| Crystal | Space group | Case | measured | Theory | Remark | Result |
|---|---|---|---|---|---|---|
| CuSr2CBr | P4/mmm | - | - | PBE | - | mass density 4.678 g/cm^3; average nearest-neighbor distance ⟨d_NN⟩ 2.545 Å; a 5.555 Å; lattice constant c 3.805 Å; ⟨d_NN⟩ (Cu site, 2-fold coordination) 1.902 Å |
| GeZrSi2O8 | I-4m2 | - | - | PBEsol | - | mass density 4.713 g/cm^3; average nearest-neighbor distance ⟨d_NN⟩ 1.702 Å; a 6.394 Å; lattice constant c 6.000 Å; ⟨d_NN⟩ (Ge site, 8-fold coordination) 2.111 Å |
| Ag2Ga2SeS3 | P1 | P1 order with 50% unlike pairs | - | PBEsol | - | mass density 4.949 g/cm^3; average nearest-neighbor distance ⟨d_NN⟩ 2.327 Å; a 6.866 Å; b-axis length 6.932 Å; lattice constant c 7.925 Å |
| Ge3Sn | P2/m | - | - | PBE | - | mass density 5.193 g/cm^3; average nearest-neighbor distance ⟨d_NN⟩ 2.540 Å; a 6.968 Å; b-axis length 4.222 Å; lattice constant c 7.318 Å; lattice angle β of the conventional cell 90.11 deg |
| GaP (gallium phosphide) | P6_3/mmc | - | GaP (F-43m): density = 4.13 g/cm³ (theoretical density) | rVV10 | - | mass density 3.290 g/cm^3; average nearest-neighbor distance ⟨d_NN⟩ 2.271 Å; a 3.934 Å; lattice constant c 7.586 Å; ⟨d_NN⟩ (P site, 3-fold coordination) 2.271 Å |
| simple cubic silicon | - | R-3m before relaxation | Si (Fd-3m): density = 2.3296 g/cm³ (near STP) | rev-vdW-DF2 | - | mass density 2.846 g/cm^3; average nearest-neighbor distance ⟨d_NN⟩ 2.540 Å; a 2.540 Å; minimum distance from Si to any other atom 2.540 Å |
| rock-salt MgS | Fm-3m | +3% biaxial strain in the (001) plane | unstrained MgS (cubic, Fm-3m): density = 2.68 g/cm³ (298 K) | PBE | - | mass density 2.518 g/cm^3; average nearest-neighbor distance ⟨d_NN⟩ 2.568 Å; shortest center-to-vertex distance in the S coordination polyhedron 2.568 Å; longest center-to-vertex distance in the S coordination polyhedron 2.690 Å; ε_zz (z normal to the (001) plane) -1.685 % |
| Ga2CS | R-3m | - | - | PBEsol | - | mass density 5.865 g/cm^3; average nearest-neighbor distance ⟨d_NN⟩ 2.274 Å; a 3.270 Å; lattice constant c 16.83 Å; ⟨d_NN⟩ (Ga site, 3-fold coordination) 2.182 Å |
| In2SbBr | P-6m2 | - | - | rev-vdW-DF2 | - | mass density 5.245 g/cm^3; average nearest-neighbor distance ⟨d_NN⟩ 2.901 Å; a 3.866 Å; lattice constant c 21.09 Å; ⟨d_NN⟩ (Sb site, 3-fold coordination) 2.932 Å |
| Ta3VC4 | C2/m | chemically ordered, R-3m | - | PBEsol | - | mass density 12.73 g/cm^3; average nearest-neighbor distance ⟨d_NN⟩ 2.177 Å |
| RbCa2AsSe | I-4m2 | - | - | r2SCAN | - | mass density 2.614 g/cm^3; average nearest-neighbor distance ⟨d_NN⟩ 2.920 Å; a 4.974 Å; lattice constant c 16.41 Å; ⟨d_NN⟩ (Ca site, 3-fold coordination) 2.804 Å |
| HfSiO4 (hafnium silicate) | Cmmm | - | HfSiO4 (hafnon, I41/amd): density = 6.97 g/cm³ (calculated from X-ray cell, synthetic) | PBEsol | - | mass density 7.414 g/cm^3; average nearest-neighbor distance ⟨d_NN⟩ 1.848 Å; a 6.329 Å; b-axis length 6.501 Å; lattice constant c 2.945 Å; ⟨d_NN⟩ (Hf site, 6-fold coordination) 2.049 Å |
| Mo2ZrSi2 | I4/mmm | - | - | PBEsol | - | mass density 6.976 g/cm^3; average nearest-neighbor distance ⟨d_NN⟩ 2.500 Å; a 3.815 Å; lattice constant c 11.10 Å; ⟨d_NN⟩ (Mo site, 4-fold coordination) 2.514 Å |
| B2 CuZr | - | ε_[110] = -1.6%, uniaxial | unstrained CuZr (amorphous): density = 7.3 g/cm³ (melt-spun metallic glass ribbon) | PBEsol | - | mass density 7.699 g/cm^3; average nearest-neighbor distance ⟨d_NN⟩ 2.781 Å; shortest center-to-vertex distance in the Zr coordination polyhedron 2.781 Å; longest center-to-vertex distance in the Zr coordination polyhedron 2.797 Å |
| Cr3Fe3Ga2 | Amm2 | - | - | PBEsol | - | mass density 8.244 g/cm^3; average nearest-neighbor distance ⟨d_NN⟩ 2.429 Å; a 4.101 Å; b-axis length 5.065 Å; lattice constant c 8.979 Å; ⟨d_NN⟩ (Ga site, 12-fold coordination) 2.570 Å |
| Al3GaPAs3 | Pmm2 | - | - | PBEsol | - | mass density 3.799 g/cm^3; average nearest-neighbor distance ⟨d_NN⟩ 2.414 Å; a 3.974 Å; b-axis length 7.953 Å; lattice constant c 5.620 Å; ⟨d_NN⟩ (Al site, 4-fold coordination) 2.440 Å |
| TiTaSeTe3 | P3m1 | - | - | rev-vdW-DF2 | - | mass density 7.373 g/cm^3; average nearest-neighbor distance ⟨d_NN⟩ 2.725 Å; a 3.643 Å; lattice constant c 13.53 Å; ⟨d_NN⟩ (Ti site, 6-fold coordination) 2.693 Å |
| Y2ScAlO6 | P-6m2 | - | - | PBEsol | - | mass density 4.586 g/cm^3; average nearest-neighbor distance ⟨d_NN⟩ 2.009 Å; a 3.510 Å; lattice constant c 11.73 Å; ⟨d_NN⟩ (Y site, 6-fold coordination) 2.263 Å |
| cubic double perovskite Ba2BiTaO6 | - | -0.5% (110) biaxial strain | - | PBEsol | - | mass density 8.015 g/cm^3; average nearest-neighbor distance ⟨d_NN⟩ 2.221 Å; shortest center-to-vertex distance in the Bi coordination polyhedron 2.294 Å; longest center-to-vertex distance in the Bi coordination polyhedron 2.308 Å; ε_zz (z normal to the (110) plane) 0.476 % |
| ordered ZnSe0.5S0.5 | P3m1 | P3m1 configuration, 38% heteroatomic pairs | - | PBEsol | - | mass density 4.826 g/cm^3; average nearest-neighbor distance ⟨d_NN⟩ 2.355 Å; a 3.884 Å; lattice constant c 25.47 Å |
| scacchite (MnCl2) | R-3m | - | density = 2.977 g/cm³ (C19), a = 3.711, c = 17.59 Å (scacchite, rhombohedral) | rev-vdW-DF2 | not the ground state | mass density 3.106 g/cm^3; average nearest-neighbor distance ⟨d_NN⟩ 2.530 Å; a 3.661 Å; lattice constant c 17.39 Å; ⟨d_NN⟩ (Mn site, 6-fold coordination) 2.530 Å |
| Zr4CrN5 | I4/m | - | - | r2SCAN | - | mass density 6.957 g/cm^3; average nearest-neighbor distance ⟨d_NN⟩ 2.214 Å; a 7.145 Å; lattice constant c 4.553 Å; ⟨d_NN⟩ (Zr site, 6-fold coordination) 2.279 Å |
| TaVO5 | P2/m | - | - | r2SCAN | - | mass density 4.862 g/cm^3; average nearest-neighbor distance ⟨d_NN⟩ 1.785 Å; b-axis length 3.419 Å; lattice angle β of the conventional cell 91.74 deg; ⟨d_NN⟩ (V site, 5-fold coordination) 1.812 Å |
| normal spinel magnesium orthotitanate | - | - | density = 3.53 g/cm³ (spinel, X-ray density), a = 8.44 Å (spinel, inverse spinel) | PBEsol | - | mass density 3.626 g/cm^3; average nearest-neighbor distance ⟨d_NN⟩ 1.908 Å; a 8.377 Å; ⟨d_NN⟩ (Ti site, 4-fold coordination) 1.839 Å |